At the HSE06 level, Sr$_{3}$SiH$_{2}$ (Cmcm, No. 63) shows a calculated band gap of 0.81 eV.

At the rev-vdW-DF2 level, Ta$_{4}$MoSSe$_{9}$ (R3m, No. 160) (-1.2% biaxial strain in the (0001) plane) shows a density of states within about 0.4 eV of the Fermi level of 0.526 states/eV per atom.

According to r2SCAN+D3(BJ), HfZr$_{2}$SnTe$_{8}$ (P2/m, No. 10) has an energy of formation of -0.80 eV per atom.

At the PBEsol level, RuGe$_{2}$ (Cmce, No. 64) shows a bulk modulus of 160 GPa.

At the PBEsol level, Sr$_{2}$NiTaO$_{6}$ (Fm$\bar{3}$m, No. 225) (spins ferromagnetic) shows a net moment of 0.10 μB per atom.

At the rev-vdW-DF2 level, AuCl3 (P21/c) (+2.25% biaxial strain in the (001) plane, other dimensions held) shows a median energy of the optical transitions of 3.899 eV, an energy relative to the unstrained cell of 0.972 meV/atom and a mean in-plane stress, positive in tension of 0.511 GPa.

According to vdW-DF-cx, V5Mn4Cu (P4/mmm) (at 6 GPa) has a calculated band gap of 0.00 eV.

At the HSEsol level, CaMg5As4 (P-3m1) (-1% biaxial strain in the (0001) plane) shows a calculated band gap of 1.71 eV.